- GaTi3Zr3Sb2 (P-62m, No. 189): r2SCAN meta-GGA electronic DOS in a window of about ±0.4 eV centered on the Fermi energy 0.513 states/eV per atom
- AgO (P42/mmc): DFT (PBEsol) electronic DOS in a window of about ±0.4 eV centered on the Fermi energy 0.483 states/eV per atom, polycrystalline shear modulus in the Voigt-Reuss-Hill approximation 10.58 GPa, Young's modulus E in the Hill approximation 30.85 GPa, C11 143.4 GPa, C12 87.06 GPa, C13 119.9 GPa
- Sn2Zn (Fm-3m, No. 225), neutral Sn vacancy defect, 24-atom cell: vdW-DF3-opt1 (remark: doubtful) electronic DOS in a window of about ±0.4 eV centered on the Fermi energy 0.439 states/eV per atom
- Y2CSe (R-3m, No. 166): DFT (PBEsol) electronic DOS in a window of about ±0.4 eV centered on the Fermi energy 0.137 states/eV per atom, polycrystalline shear modulus in the Voigt-Reuss-Hill approximation 72.29 GPa, Young's modulus E in the Hill approximation 176.1 GPa, C11 198.2 GPa, C12 56.33 GPa, C13 58.21 GPa
- TiRh3 (Pm-3m): DFT (PBEsol) electronic DOS in a window of about ±0.4 eV centered on the Fermi energy 0.889 states/eV per atom
- Mo5WTa2 (Fmmm, No. 69): r2SCAN meta-GGA electronic DOS in a window of about ±0.4 eV centered on the Fermi energy 0.458 states/eV per atom
- rock-salt hafnium nitride (Fm-3m, No. 225), Pd atom occupying a Hf lattice site, 1 in 16: r2SCAN+SOC electronic DOS in a window of about ±0.4 eV centered on the Fermi energy 0.280 states/eV per atom
- Ni4NbP2 (P42/mnm, No. 136): SOGGA electronic DOS in a window of about ±0.4 eV centered on the Fermi energy 0.687 states/eV per atom
- SrPt4B (P6/mmm): DFT-LDA electronic DOS in a window of about ±0.4 eV centered on the Fermi energy 0.523 states/eV per atom
- In2Ag2Ba (Cmme, No. 67), Cs atom occupying a Ba lattice site, 1 in 6: HSE06 hybrid DFT electronic DOS in a window of about ±0.4 eV centered on the Fermi energy 0.511 states/eV per atom
- PtSnSSe3 (P3m1, No. 156): optB88-vdW electronic DOS in a window of about ±0.4 eV centered on the Fermi energy 0.113 states/eV per atom
- Au3SnSb2 (I4/mmm), Mg substituting for Sn, 1 in 5: HSE06 hybrid DFT electronic DOS in a window of about ±0.4 eV centered on the Fermi energy 0.352 states/eV per atom
- ZnRh2Hf (Fm-3m, No. 225), neutral H at an interstitial site, 32-atom cell: HSE06 hybrid DFT electronic DOS in a window of about ±0.4 eV centered on the Fermi energy 0.226 states/eV per atom
- YPo (Fm-3m), neutral Y vacancy, 32-atom cell: DFT (PBEsol) electronic DOS in a window of about ±0.4 eV centered on the Fermi energy 0.622 states/eV per atom
- MoNbSSe3 (Pmm2, No. 25), Te atom occupying a S lattice site, 1 in 4: HSE06+D3(BJ) electronic DOS in a window of about ±0.4 eV centered on the Fermi energy 0.276 states/eV per atom
- iron disilicide (P4/mmm, No. 123), Ca atom occupying a Fe lattice site, 1 in 8: DFT-LDA electronic DOS in a window of about ±0.4 eV centered on the Fermi energy 0.542 states/eV per atom, electron spin polarization in an energy window around EF 8.54 %, total spin magnetic moment of the cell 1.733 μ_B, maximum atom-resolved spin moment 0.387 μ_B
- 211 MAX phase AlTa2C, In atom occupying a Ta lattice site, 1 in 16: HSE12s electronic DOS in a window of about ±0.4 eV centered on the Fermi energy 0.243 states/eV per atom
- In4Ni (R-3m, No. 166): HSE06 hybrid DFT electronic DOS in a window of about ±0.4 eV centered on the Fermi energy 0.378 states/eV per atom
- Ga3In3N4As2 (Cm, No. 8), neutral In on the Ga site (next to 4 N), 36-atom cell: r2SCAN meta-GGA electronic DOS in a window of about ±0.4 eV centered on the Fermi energy 0.065 states/eV per atom
- GaRhRuZr (F-43m, No. 216), Ti atom occupying a Zr lattice site, 1 in 8: HSE06 hybrid DFT electronic DOS in a window of about ±0.4 eV centered on the Fermi energy 0.083 states/eV per atom
- Al2Zn13 (R-3m, No. 166): DFT (PBEsol) electronic DOS in a window of about ±0.4 eV centered on the Fermi energy 0.299 states/eV per atom
- FeNb2B2 (P4/mbm, No. 127), Pt atom occupying a Fe lattice site, 1 in 6: r2SCAN meta-GGA electronic DOS in a window of about ±0.4 eV centered on the Fermi energy 0.395 states/eV per atom, electron spin polarization in an energy window around EF 8.13 %, total spin magnetic moment of the cell 10.86 μ_B, maximum atom-resolved spin moment 2.320 μ_B
- Ni8YLa3 (Cm, No. 8), neutral Ni vacancy defect (site 4 of 4), 36-atom cell: r2SCAN+rVV10 electronic DOS in a window of about ±0.4 eV centered on the Fermi energy 0.650 states/eV per atom
- SnLa4Se3 (I4/mmm, No. 139): r2SCAN meta-GGA electronic DOS in a window of about ±0.4 eV centered on the Fermi energy 0.479 states/eV per atom
- Fe2NbBa3O9 (P-3m1, No. 164): DFT-LDA (remark: doubtful: the average over energy may be far from the value at the Fermi level itself, and can even change the other way) electronic DOS in a window of about ±0.4 eV centered on the Fermi energy 0.260 states/eV per atom, electron spin polarization in an energy window around EF -44.65 %
- SnVS4 (Imma, No. 74): r2SCAN meta-GGA electronic DOS in a window of about ±0.4 eV centered on the Fermi energy 0.441 states/eV per atom, electron spin polarization in an energy window around EF 77.57 %, maximum atom-resolved spin moment 1.230 μ_B
- Sc4As3Te (P63/mmc, No. 194), Pb atom occupying an As lattice site (site 1 of 2), 1 in 18: HSE06 hybrid DFT electronic DOS in a window of about ±0.4 eV centered on the Fermi energy 0.222 states/eV per atom
- AuMoTi2 (Fm-3m, No. 225), neutral Ti vacancy defect, 32-atom cell: r2SCAN meta-GGA electronic DOS in a window of about ±0.4 eV centered on the Fermi energy 0.740 states/eV per atom
- SnTaSSe3 (P3m1, No. 156), Bi atom occupying a S lattice site, 1 in 4: rev-vdW-DF2 electronic DOS in a window of about ±0.4 eV centered on the Fermi energy 0.372 states/eV per atom
- C14 Laves phase BaNa2 (P63/mmc, No. 194), W atom occupying a Na lattice site (site 1 of 2), 1 in 24: DFT (PBEsol) electronic DOS in a window of about ±0.4 eV centered on the Fermi energy 0.917 states/eV per atom
- TiW3Ta2C6 (P4mm, No. 99), Si atom occupying a C lattice site (next to 4 Ta and 2 W), 1 in 24: r2SCAN meta-GGA electronic DOS in a window of about ±0.4 eV centered on the Fermi energy 0.366 states/eV per atom
- Pt4SSe6Te (Cm, No. 8): TM (remark: doubtful) electronic DOS in a window of about ±0.4 eV centered on the Fermi energy 0.235 states/eV per atom